{"compound": "gaseous Ir(hfac)(cod)", "system": "name: (1,5-cyclooctadiene)(hexafluoroacetylacetonato)iridium", "method": "G0W0@ωB97X-D3(BJ)//ωB97X-D3(BJ)", "remark": "not checked against measurements", "vertical ionization energy from occupied level 25 (counted from the HOMO, degenerate levels as one) [eV]": 16.9, "vertical ionization energy from occupied level 26 (counted from the HOMO, degenerate levels as one) [eV]": 17.0, "vertical ionization energy from occupied level 27 (counted from the HOMO, degenerate levels as one) [eV]": 17.4, "vertical ionization energy from occupied level 28 (counted from the HOMO, degenerate levels as one) [eV]": 17.4, "vertical ionization energy from occupied level 29 (counted from the HOMO, degenerate levels as one) [eV]": 18.4, "vertical ionization energy from occupied level 30 (counted from the HOMO, degenerate levels as one) [eV]": 18.4}
{"compound": "gaseous MoF5(NHtBu)", "system": "name: (tert-butylamido)pentafluoromolybdenum", "method": "G0W0@ωB97X-D3(BJ)//ωB97X-D3(BJ)", "remark": "not checked against measurements", "vertical ionization energy from occupied level 25 (counted from the HOMO, degenerate levels as one) [eV]": 35.6, "vertical ionization energy from occupied level 26 (counted from the HOMO, degenerate levels as one) [eV]": 36.5}
{"compound": "gaseous MoCpCl(CO)3", "system": "name: tricarbonylchloro(cyclopentadienyl)molybdenum", "method": "G0W0@ωB97X-D3(BJ)//ωB97X-D3(BJ)", "remark": "not checked against measurements", "vertical ionization energy from occupied level 25 (counted from the HOMO, degenerate levels as one) [eV]": 34.7}
{"compound": "gaseous TiCl3(OPh)", "system": "name: trichloro(phenoxo)titanium", "method": "G0W0@ωB97X-D3(BJ)//ωB97X-D3(BJ)", "remark": "not checked against measurements", "vertical ionization energy from occupied level 25 (counted from the HOMO, degenerate levels as one) [eV]": 24.5, "vertical ionization energy from occupied level 26 (counted from the HOMO, degenerate levels as one) [eV]": 26.7, "vertical ionization energy from occupied level 27 (counted from the HOMO, degenerate levels as one) [eV]": 31.8}
{"compound": "gaseous NiCl2(C2H4)", "system": "name: dichloro(ethylene)nickel", "method": "G0W0@ωB97X-D3(BJ)//ωB97X-D3(BJ)", "remark": "not checked against measurements", "vertical ionization energy from occupied level 25 (counted from the HOMO, degenerate levels as one) [eV]": 16.3, "vertical ionization energy from occupied level 26 (counted from the HOMO, degenerate levels as one) [eV]": 17.9, "vertical ionization energy from occupied level 27 (counted from the HOMO, degenerate levels as one) [eV]": 21.1, "vertical ionization energy from occupied level 28 (counted from the HOMO, degenerate levels as one) [eV]": 21.1, "vertical ionization energy from occupied level 29 (counted from the HOMO, degenerate levels as one) [eV]": 24.0, "vertical ionization energy from occupied level 30 (counted from the HOMO, degenerate levels as one) [eV]": 24.2}
{"compound": "gaseous RhCp(thf)", "system": "name: (cyclopentadienyl)(tetrahydrofuran)rhodium", "method": "G0W0@ωB97X-D3(BJ)//ωB97X-D3(BJ)", "remark": "not checked against measurements", "vertical ionization energy from occupied level 25 (counted from the HOMO, degenerate levels as one) [eV]": 24.3, "vertical ionization energy from occupied level 26 (counted from the HOMO, degenerate levels as one) [eV]": 25.2, "vertical ionization energy from occupied level 27 (counted from the HOMO, degenerate levels as one) [eV]": 26.1, "vertical ionization energy from occupied level 28 (counted from the HOMO, degenerate levels as one) [eV]": 32.6}
{"compound": "gaseous Cu(O2CH)2", "system": "name: bis(formato)copper", "method": "G0W0@ωB97X-D3(BJ)//ωB97X-D3(BJ)", "remark": "not checked against measurements", "vertical ionization energy from occupied level 25 (counted from the HOMO, degenerate levels as one) [eV]": 20.9, "vertical ionization energy from occupied level 26 (counted from the HOMO, degenerate levels as one) [eV]": 21.1, "vertical ionization energy from occupied level 27 (counted from the HOMO, degenerate levels as one) [eV]": 30.9, "vertical ionization energy from occupied level 28 (counted from the HOMO, degenerate levels as one) [eV]": 34.1}
{"compound": "gaseous TaCl4(OCH2CF3)", "system": "name: tetrachloro(2,2,2-trifluoroethoxo)tantalum", "method": "G0W0@ωB97X-D3(BJ)//ωB97X-D3(BJ)", "remark": "not checked against measurements", "vertical ionization energy from occupied level 25 (counted from the HOMO, degenerate levels as one) [eV]": 32.2, "vertical ionization energy from occupied level 26 (counted from the HOMO, degenerate levels as one) [eV]": 38.5, "vertical ionization energy from occupied level 27 (counted from the HOMO, degenerate levels as one) [eV]": 41.3}